First-principles data

| formula | system | method | strain energy per atom [meV per atom] | mean in-plane stress (negative in compression) [GPa] |
|---|---|---|---|---|
| ReO3-type aluminum trifluoride | under biaxial strain of +2% in the (001) plane | PBEsol | 9.375 | 6.129 |